{"formula": "NbIr₂", "sg": "C2/m, #12", "xc": "r2SCAN+rVV10", "remark": "doubtful: it includes the strain energy of another functional's geometry", "ΔE_f [eV atom⁻¹]": -0.44}
{"formula": "PdAu3In6", "sg": "P3m1", "xc": "r2SCAN", "ΔE_f [eV atom⁻¹]": -0.34}
{"formula": "SrAuO₂", "sg": "R3̄m, #166", "xc": "MACE-MPA-0 (machine-learned potential)", "ΔE_f [eV atom⁻¹]": -1.56}
{"formula": "FeMgIn3", "sg": "Pm-3m", "xc": "PBEsol", "remark": "not the ground state; doubtful", "ΔE_f [eV atom⁻¹]": 0.23}
{"formula": "LaSn₂TaO₆", "sg": "Fm3̄m, #225", "xc": "PBEsol", "ΔE_f [eV atom⁻¹]": -2.13}
{"formula": "ordered Hg₀.₄Zn₀.₆S₀.₄Se₀.₆", "sg": "Imm2, #44", "xc": "HSE06", "ΔE_f [eV atom⁻¹]": -0.65}
{"formula": "In₂C₃N₆", "sg": "C2/m, #12", "xc": "LDA", "remark": "doubtful: it includes the strain energy of another functional's geometry", "ΔE_f [eV atom⁻¹]": 0.01}
{"formula": "LuAgSe2", "sg": "P-421m", "xc": "PET-OMat-S+D3(BJ) (machine-learned potential)", "ΔE_f [eV atom⁻¹]": -1.21}
{"formula": "Cd₅MgSTe₅", "sg": "Pmm2, #25", "xc": "PBEsol", "ΔE_f [eV atom⁻¹]": -0.48}
{"formula": "SrCu₃Al₂", "sg": "P6/mmm, #191", "xc": "SevenNet-0 (machine-learned potential)", "ΔE_f [eV atom⁻¹]": -0.25}
{"formula": "SrCa₂Te₃", "sg": "C2/m, #12", "case": "C2/m configuration", "xc": "HSE06", "ΔE_f [eV atom⁻¹]": -1.87}
{"formula": "Ta₈GaP₃", "sg": "P422, #89", "xc": "LDA", "remark": "doubtful: it includes the strain energy of another functional's geometry", "ΔE_f [eV atom⁻¹]": -0.60}
{"formula": "Li₃AuF₆", "sg": "R3, #146", "xc": "LDA", "remark": "doubtful: it includes the strain energy of another functional's geometry", "ΔE_f [eV atom⁻¹]": -2.20}
{"formula": "Au₂CdPbS₄", "sg": "Pmn2₁, #31", "xc": "r2SCAN", "ΔE_f [eV atom⁻¹]": -0.25}
{"formula": "Pt₂CoPdNi₄Si₄", "sg": "Amm2, #38", "xc": "SOGGA11", "ΔE_f [eV atom⁻¹]": -0.51}
{"formula": "PdCdCu₃", "sg": "C2/c, #15", "xc": "HSE06", "remark": "doubtful: it includes the strain energy of another functional's geometry", "ΔE_f [eV atom⁻¹]": -0.15}
{"formula": "GeScGaTe₄", "case": "isolated sheet", "xc": "PBEsol", "ΔE_f [eV atom⁻¹]": -0.47}
{"formula": "RuCo₃Al₄", "sg": "P4/mmm, #123", "xc": "MS-B86bl", "ΔE_f [eV atom⁻¹]": -0.65}
{"formula": "La₃SeO₃", "sg": "R3̄, #148", "xc": "r2SCAN", "ΔE_f [eV atom⁻¹]": -3.34}
{"formula": "MnRh2Ge4", "sg": "P4/mmm", "xc": "SevenNet-l3i5 (machine-learned potential)", "ΔE_f [eV atom⁻¹]": -0.25}
{"formula": "La₂CoSn", "sg": "Pnma, #62", "xc": "r2SCAN", "remark": "doubtful: it includes the strain energy of another functional's geometry", "ΔE_f [eV atom⁻¹]": -0.51}
{"formula": "LaTaN₂O", "sg": "P4mm, #99", "xc": "PBEsol", "ΔE_f [eV atom⁻¹]": -2.06}
{"formula": "HfZr6In", "sg": "Cmmm", "case": "Cmmm order", "xc": "PET-OMat-S (machine-learned potential)", "ΔE_f [eV atom⁻¹]": -0.09}
{"formula": "Cd₂YPt", "sg": "Cmcm, #63", "xc": "HSE06", "remark": "doubtful: it includes the strain energy of another functional's geometry", "ΔE_f [eV atom⁻¹]": -0.75}